First-principles data

crystal & space group & theory & result \\
\hline
In5P3S3 & Pmm2, #25 & r2SCAN+rVV10 shifted to the HSE06 gap & calculated blueshift of the absorption onset from the bandgap 0.30 eV; optical absorption edge at 10 μm⁻¹ (direct transitions only) 3.20 eV; linear absorption coefficient (direct transitions, 589 nm) 1.3 per μm; ideal solar cell efficiency η (thickness L = 0.5 μm, direct absorption) 19.7 % \\
Cs2AgCl7 & I4/mmm, #139 & r2SCAN+rVV10 shifted to the HSE06 gap & calculated blueshift of the absorption onset from the bandgap 0.11 eV; optical absorption edge at 10 μm⁻¹ (direct transitions only) 1.81 eV; ideal solar cell efficiency η (thickness L = 0.5 μm, direct absorption) 25.7 % \\